Computed values

optB88-vdW on rev-vdW-DF2 geometries run on bare Pt(111), ordered monolayer of the thiol C10H5F17S (R-SH → RS* + ½ H2, R = 1H,1H,2H,2H-perfluorodecyl), 3.75 molecules per nm², 1 per cell (remark: not checked against measurements) finished: average reaction energy per adsorbate (uncoated surface and gas as reference, negative = favourable) = -2.50 eV